DFT results

Calculations on an In atom (bonded to 5 O; to 6 O without the defect; 2.82 Å from the defect) at interstitial H (charge +1; as a hydroxyl; nearest metals Zn at 2.5 Å, In at 2.8 Å, In at 2.9 Å, In at 3.0 Å and In at 3.0 Å) in amorphous indium gallium zinc oxide with an atomic ratio of In:Ga:Zn = 10:1:1 with r2SCAN meta-GGA (remark: not checked against measurements; a learned potential made the glass; the structure isn't a minimum in HSE06; includes a lasting rearrangement of the glass; without the cell's charged background, about 0.2 eV higher per unit of positive charge; with the core hole its sign may differ) yield an initial-state In 1s core-level binding energy shift relative to the In average in the defect-free film of 0.11 eV and an In 1s binding energy shift in the initial-state approximation, relative to the same atom without the defect of 0.17 eV.

With LAK ΔSCF on r2SCAN geometries, we obtain for the O atom (of those within 4 Å) whose 1s level changes most at an O vacancy holding one H (charge -1; with two electrons trapped on metals) in amorphous indium gallium zinc oxide with an atomic ratio of In:Ga:Zn = 5:1:3 (remark: not checked against measurements; a learned potential made the glass; without the cell's charged background, about 0.2 eV higher per unit of positive charge; most sites may ionize in a larger cell; most sites are probably less stable than at charge +1) a ΔEB(O 1s) relative to the O average in the defect-free film (mean of 18 sites) of -0.55 eV, a lowest of 18 site-resolved oxygen 1s binding-energy shifts, with the oxygen mean in the defect-free film taken as zero of -1.54 eV, an O 1s chemical shift with respect to the average O 1s binding energy in the defect-free film, highest of 18 sites of 0.25 eV, a mean O 1s binding-energy shift of the 4 sites coordinated by 2 In and 2 Zn, referenced to the mean for O in the defect-free film of -0.31 eV and an O 1s core-level shift (CLS) averaged over the 3 sites with 1 In, 1 Ga and 1 Zn as bonded neighbours, referenced to the mean O binding energy in the defect-free film of -0.56 eV.

With r2SCAN+rVV10, we obtain for a free-standing (011) film of 12 cation layers cut from polar orthorhombic (Pca21) Hf0.5Zr0.5O2 (polar axis c, Hf and Zr in alternate planes, bare) (remark: not checked against measurements; it may have no barrier to the lower form; only metastable) an effective coordination number (ECN) in cation layer 7, counting from the positively polarised face of 6.5, an effective coordination number (ECN) in cation layer 8, counting from the positively polarised face of 6.5, an effective coordination number (ECN) in cation layer 9, counting from the positively polarised face of 6.4, an effective coordination number (ECN) in cation layer 10, counting from the positively polarised face of 6.6, an effective coordination number (ECN) in cation layer 11, counting from the positively polarised face of 6.3 and an effective coordination number (ECN) in cation layer 12, counting from the positively polarised face of 5.2.

With HSE06 hybrid DFT, we obtain for Sr_{Hf}–Ta_{Hf} in ferroelectric orthorhombic HfO₂ (charge -2, spin 1/2, about C1 symmetry, nucleus: O with 1 Ta at 2.05 Å and 2 Hf at 2.12 to 2.16 Å, 2.05 Å from the atom with the most spin) (remark: the electron may be partly the host's own) an oxygen-17 hyperfine interaction tensor eigenvalue closest to zero of -4.65 MHz, an intermediate-magnitude principal value of the ¹⁷O hyperfine tensor of 7.47 MHz, a largest-magnitude principal value of the ¹⁷O hyperfine tensor of 8.31 MHz and a core-polarization contribution to the ¹⁷O isotropic hyperfine coupling constant of 1.41 MHz.